First-principles data

Q: What does MACE-MPA-0 (machine-learned potential) give for Cs2KHSe2O8 in C2/m (remark: doubtful: the cell and its end members may not have kept one structure)?
A: The ΔH_mix relative to Cs₃HSe₂O₈ (C2/m) and K₃HSe₂O₈ (C2/m) is 5.046 meV/atom.